Task: estimate the ωB97M-V/SMD//B3LYP-D4 result for the first intermediate of Zr–O bond scission in Zr(OH)3-OZr(OH)3 (ZrO2 cluster model) by H2SO4 in water (3 further explicit waters, etchant at 1 mol/L, its parts already together, a path on which the metal first binds the new group; at this point: with the bond whole and a new group other than water on the metal).
Answer: Wiberg bond order between the central Zr and the leaving O 0.49, IAO atomic charge at the Zr centre 1.76 e and IAO partial charge of the leaving oxygen atom -0.82 e

Task: estimate the transition-state theory on HSE06-D3(BJ)//r²SCAN+rVV10 result for bis(2,4-dimethylpentadienyl)ruthenium adsorbed on a full inhibitor layer of acetic acid (bound by AcOH + OH* → C2H3O2* + H2O; 0.7 per nm²) on amorphous SiO2 with a methylated surface, used as a model of SiOCH, having 2.8 Si-CH3 and 1.4 OH per square nanometer (A = 1.45 nm² per cell) (remark: not checked against measurements; one patch of a glass that a learned potential made; the slab may have a lower form; with estimated vibrations).
Answer: decadic logarithm of the molecular desorption rate constant in s⁻¹ at 150 °C 11.6

Task: estimate the r²SCAN+rVV10//rev-vdW-DF2 result for *MoO2F → *MoO2 + *F over Mo(110) (remark: this method puts whole depositions too far uphill).
Answer: reaction energy for separately adsorbed reactants and products 0.00 eV

Task: estimate the r²SCAN+rVV10 with PBEsol's Born charges and ε∞ result for (In, Ta) co-doped anatase TiO2 (2 In_Ti + 2 Ta_Ti in 8 f.u.) (lowest-energy configuration found, relaxed to zero stress, space group P-1, parent anatase axes with a ≤ b, single domain at 0 K and constant strain) (remark: this method missed its lab check).
Answer: lowest principal value of the static dielectric constant κ 14.7, middle eigenvalue of the static dielectric tensor 40.7 and static dielectric constant εs (largest principal component) 45.6

Q: What does PBE0-D3(BJ) give for gaseous Sr(allyl)2?
A: The shortest Sr-C distance, centre to ligand is 2.699 angstrom, the longest Sr-C bond length, centre to ligand is 2.724 angstrom, the intrinsic atomic orbital (IAO) charge of the central Sr atom is 1.89 e and the QTAIM atomic charge q(Sr) at the central atom is 1.53 e.

Task: estimate the LDA result for anatase TiO2 with 1 Y for Ti and 1 P for Ti in 8 formula units (lowest arrangement found, stress-free, space group Cm, the ideal anatase cell's axes a ≤ b) (remark: the same calculation in PBEsol on the r2SCAN+rVV10 structure missed its lab check; the anatase cell is partly reconstructed).
Answer: high-frequency dielectric constant along a 5.99, high-frequency dielectric constant along b 5.96 and ε∞ (E ∥ c) 5.22

Task: estimate the r2SCAN result for an O atom (bonded to 3 In and 1 Ga; to 2 In, 1 Ga and 1 Zn without the defect; 3.77 Å from the defect) at an O vacancy holding two H (charge +2; as one H on metal and a hydroxyl; the missing O was bonded to 1 In, 1 Ga and 1 Zn; nearest metals Ga at 1.8 Å, Zn at 2.1 Å, In at 2.1 Å, Ga at 3.0 Å and Zn at 3.6 Å) in amorphous mixed oxide of indium, gallium and zinc in the atomic proportions 2:1:1 (remark: not checked against measurements; a learned potential made the glass; includes a lasting rearrangement of the glass; without the cell's charged background, about 0.2 eV higher per unit of positive charge; with the core hole its sign may differ).
Answer: O 1s binding energy shift in the initial-state approximation, relative to the O mean in the pristine film 0.11 eV and initial-state chemical shift of the O 1s XPS binding energy from the same atom's defect-free value -0.18 eV

Task: estimate the CCSD(T)//ωB97X-D3(BJ) result for gaseous SbClBr (name: bromochloroantimony) (remark: not checked against measurements).
Answer: first vertical ionization energy 8.21 eV, adiabatic ionisation energy 8.17 eV and vertical electron affinity EA_v 1.71 eV

Q: What does optB88-vdW on rev-vdW-DF2 geometries give for an ordered monolayer of the phosphonic acid C6H6F9O3P (R-PO(OH)2 → RPO3H* + H*, R = 1H,1H,2H,2H-perfluorohexyl, H* on a surface anion) on clean monoclinic HfO2(-111) (remark: not checked against measurements; a small difference, which magnifies errors; at one density or more, protons moved, so the layer isn't quite the equation's product)?
A: The reaction energy per additional molecule as coverage goes from 2.29 to 3.44 nm⁻² (negative if favourable) is -3.2 eV.

Task: estimate the ωB97M-V//ωB97X-D3(BJ) result for gaseous MoCl2(NMe2)⁺ (cation of: dichloro(dimethylamido)molybdenum).
Answer: 2S+1 (ground state) 3

Task: estimate the DD-PBE0 on HSE06 geometries result for a W substitutional on Si (W_{Si}) in 4H-silicon carbide (P6_3mc) (4H polytype, charge 0, spin 1, on the quasi-cubic site of Si, about C3v symmetry, nucleus: C with 4 Si at 1.88 to 1.89 Å, 4.34 Å from the atom with the most spin, mean of 6 alike).
Answer: A_iso(¹³C) 2.34 MHz, anisotropic ¹³C HFC A_aniso (A∥ = A_iso + 2A_aniso) 0.34 MHz and N↑ − N↓ in the atom's Voronoi cell 0.005 electrons

Q: What does ωB97M-V/SMD//B3LYP-D4 with no outer waters give for C2H3N3 in aqueous solution (singlet, protonated at ring N; ligand, in any protonation state: 1,2,3-triazole)?
A: The energy of the highest occupied molecular orbital is -9.807 eV, the E_LUMO (possibly a diffuse state) is 1.393 eV, the continuum solvation energy is -44.7 kJ mol⁻¹ and the dipole moment is 6.31 D.

Task: estimate the r2SCAN result for missing O atom near the interface of a HfO2 film on Si(001) (0.3 Å into the amorphous HfO2 from interface 1, the upper (001) face of Si against HfO2) (remark: one site in one model; one charge is only metastable; a lower structure may be missing; the same calculation in HSE06 missed its lab check).
Answer: +2/+1 trap level above the silicon valence band edge -0.17 eV

Q: What does harmonic transition-state theory on RPBE//rev-vdW-DF2 give for Mo(PF3)2* → Mo(PF3)* + PF3* on Si-terminated tetragonal MoSi2(112)?
A: The log10(k1/s⁻¹), forward step, T = 200 °C is -0.9, the log10(k1/s⁻¹), forward step, T = 300 °C is 1.6, the log10(k1/s⁻¹), forward step, T = 400 °C is 3.4 and the log10 of the reverse rate constant in s⁻¹ at 300 °C, per site at unit coverages is 13.1.

Task: estimate the r²SCAN+rVV10 result for ZrO2 in the polar orthorhombic Pca2_1 phase ((001) growth plane, +2% biaxial strain) (remark: not checked against measurements).
Answer: mean static dielectric constant at fixed strain 27.5, κ along the surface normal of the film (static, fixed strain) 28.6, mean high-frequency relative permittivity 5.06, ε11^S (static, a = long axis) 22.4, strain-clamped static dielectric constant εbb 31.4 and static dielectric constant parallel to the polarization axis c at constant strain 28.6

Task: estimate the rev-vdW-DF2 result for SiF3CH3(ads) → SiF2CH3(ads) + F(ads) on Si-terminated RhSi(011) (MnP type, axes b < a < c).
Answer: length of the breaking Si-F bond in the transition state 1.78 angstrom, abs(ν_imag) at the TS, rigid slab 155 cm^-1, net Bader charge on the adsorbate in the activated complex -0.30 e and E_ZPE(TS) − E_ZPE(IS) -0.02 eV

Q: What does r2SCAN give for the Al-terminated θ-CuAl2(110) / 7 atomic planes of Ta-terminated rock-salt TaN(111) / Al-terminated θ-CuAl2(110) junction (listed from the bottom up, matched at 3:7:3 surface cells, strained by up to 2.1%, each crystal's close-packed rows turned from the last one's by 17° then 17°) (remark: this method missed its lab check; an idealized interface; a lower structure may exist)?
A: The work of adhesion between the TaN and the upper CuAl2 is 2.78 J/m^2.

Q: What does CCSD(T)//ωB97X-D3(BJ) give for the homogeneous gas reaction MoOCl3 + HCl → Mo(OH)Cl4 (addition route) (remark: not checked against measurements; its basis overbinds saddles with such heavy atoms, so the barrier is probably too low)?
A: The ΔH‡ (298 K, doublet path, vs. separated reactants) is 60.6 kJ mol⁻¹.

Task: estimate the RPBE-D3//r²SCAN+rVV10 result for atomic O adsorbed on fluorinated bixbyite Y2O3(111), with 9.3 F per nm² (surface coverage 0.52 /nm²) (remark: not checked against measurements; one of several forms of this termination).
Answer: adsorption energy (negative if bound) -2.23 eV and Ead referenced to 0.5 O2 0.67 eV

Task: estimate the LAK on r²SCAN geometries result for a Zn atom (bonded to 4 O at 1.90 to 2.14 Å) in amorphous mixed oxide of indium, gallium and zinc in the atomic proportions 1:3:6 (pristine structure from quench run 4) (remark: such values missed their lab check; a learned potential made the glass).
Answer: nuclear quadrupole coupling constant C_Q of ⁶⁷Zn 27.4 MHz

Task: estimate the PBEsol result for Zr-doped anatase TiO2 (4 Zr replacing Ti per 8 f.u.) (one special quasirandom structure, stress-free, space group P21, axes of the ideal anatase cell ordered a ≤ b) (remark: the same calculation in r2SCAN+rVV10 missed its lab check; functionals disagree on how polar it is; the cell is polar, so this may be a frozen ferroelectric's response).
Answer: a-axis soft-mode frequency 102 cm^-1, soft-mode frequency along the b axis 102 cm^-1, soft phonon frequency for polarization along c 102 cm^-1, Δε_soft/ε_ion along a 0.15, soft-mode dielectric strength normalised to the sum over all polar phonons (E ∥ b) 0.15 and soft-mode fraction of the ionic dielectric constant along c 0.14

Task: estimate the r²SCAN+rVV10 result for P21/c ZrO2 with 6.25% of the cations replaced by In and 6.25% by Ta (no applied stress, one SQS realization with cell contents Zr28In2Ta2O64).
Answer: Bader charge of In (average) 2.04 e, Bader charge of Zr (average) 2.68 e, Bader charge of Ta (average) 3.04 e and Bader charge of O (average) -1.33 e

Task: estimate the HSE06 on r²SCAN geometries result for an O atom (bonded to 1 Ga and 3 Zn; to 1 Ga and 2 Zn without the defect; 3.17 Å from the defect) at an O vacancy (charge 0; the missing O was bonded to 1 In, 1 Ga and 1 Zn; nearest metals Ga at 1.6 Å, Zn at 1.7 Å, In at 2.3 Å, In at 3.0 Å and Zn at 3.1 Å) in amorphous mixed oxide of indium, gallium and zinc in the atomic proportions 4:2:3 (remark: such values missed their lab check; a learned potential made the glass; the sign means little, as η is near 1).
Answer: ¹⁷O NMR quadrupolar coupling parameter C_Q 3.23 MHz

Task: estimate the r²SCAN+rVV10 result for a free-standing (10-10) film of 6 cation layers cut from wurtzite (P63mc) AlN (at -2% biaxial strain, bare) (remark: not checked against measurements).
Answer: average nearest-neighbour bond length in cation plane 1 counted inwards from the surface (mean of upper and lower faces) 1.827 angstrom, average nearest-neighbour bond length in cation plane 2 counted inwards from the surface (mean of upper and lower faces) 1.871 angstrom and average nearest-neighbour bond length in cation plane 3 counted inwards from the surface (mean of upper and lower faces) 1.871 angstrom

Task: estimate the PBEsol ΔSCF on r²SCAN+rVV10 geometries result for a Cl atom (bonded to 3 Ru of the surface) of reacted AlCl3 (split into AlCl2 (on Ru) and Cl (on Ru)) on bare Ru(0001) (coverage 0.99 per nm²) (remark: its lab check passed, but had no case like this; other products may be lower).
Answer: Fermi-referenced Cl 2p3/2 XPS binding energy calibrated to a single measured peak 198.93 eV

Q: What does r²SCAN-D4/SMD//B3LYP-D4 with no outer waters give for the aqueous conversion of [Ni(HO2)2(H2O)4] (octahedral, triplet, ligand bound by 2 O, protonated at O ×2) to [Ni(HO2)2(H2O)3] (square pyramidal, triplet, ligand bound by 2 O, protonated at O ×2) (balanced by liquid water; ligand, in any protonation state: peroxide) (remark: not checked against measurements)?
A: The standard free energy change ΔG° at 25 °C is 9.7 kJ mol⁻¹.

Task: estimate the r2SCAN result for the (112) coherent twin boundary in vanadium (Im-3m) (with an in-plane translation away from the ideal structure) (remark: rough).
Answer: dilatation normal to the fault plane 0.02 angstrom

Q: What does r²SCAN with HSE06 band edges give for a Ga substitutional on Ge (Ga_{Ge}) in zinc-blende Ge0.5Si0.5 (F-43m) (growth conditions chosen to minimise the dopant's formation energy, chemical potentials of 0 eV (Ga) and 0 eV (Ge) referenced to the elements) (remark: not checked against measurements)?
A: The charge-state -1 formation energy (EF at the VB maximum) is 0.76 eV and the formation energy with the Fermi level at midgap is 0.21 eV.

Task: estimate the PBEsol on HSE06 geometries result for a Si dangling bond (backed by three Si) (charge 0; spin moment 1 μB; 0.8 Å into the Si from the Si/SiO2 interface at the channel's upper face; nearest its centre are Si at 0.0 Å, Si at 2.3 Å and Si at 2.3 Å) in a stack of HfO2/SiO2 on Si(001) (model 2) (remark: atoms' shifts narrowly missed their lab check; one small model of the interface).
Answer: defect-induced ΔEB(Si 2p) (initial state, averaged over 4 atoms 3.9 Å from the defect center) 0.00 eV, initial-state Si 2p BE with the defect minus that without it, for one atom 4.0 Å from the defect center 0.02 eV, initial-state Si 2p BE with the defect minus that without it, for one atom 4.1 Å from the defect center 0.01 eV, initial-state O 1s BE with the defect minus that without it, for one atom 4.1 Å from the defect center 0.01 eV, initial-state Si 2p BE with the defect minus that without it, for one atom 4.2 Å from the defect center -0.01 eV and initial-state O 1s BE with the defect minus that without it, for one atom 4.4 Å from the defect center -0.01 eV

Q: What does harmonic transition-state theory on r²SCAN+rVV10//rev-vdW-DF2 give for the reaction Ru(C6H6)* → Ru(cyclo[CCHCHCHCHCH])* + H* on Ru/Si-terminated CsCl-type RuSi(110) (remark: the same calculation in rev-vdW-DF2 missed its lab check on barriers)?
A: The log10(k1/s⁻¹), forward step, T = 200 °C is -6.1, the log10(k1/s⁻¹), forward step, T = 300 °C is -2.9, the log10(k1/s⁻¹), forward step, T = 400 °C is -0.6 and the log10 of the reverse rate constant in s⁻¹ at 300 °C, per site at unit coverages is 8.6.

Q: What does ωB97M-V//ωB97X-D3(BJ) give for the gas-phase dissociative ionization e⁻ + Si(vinyl)F → Si(vinyl) + F⁺ + 2 e⁻ (remark: not checked against measurements)?
A: The 0 K thermochemical limit for the reaction is 23.77 eV.

Task: estimate the a collision-limit estimate on PBE0-D3(BJ) result for the gas-phase reaction [Ti(CF3)4]2 → 2 Ti(CF3)4 (remark: not checked against measurements; the functionals disagree widely; a species has a lower, rearranged form).
Answer: log10 of the upper limit to the high-pressure-limit rate constant (s⁻¹) at 200 °C 11.3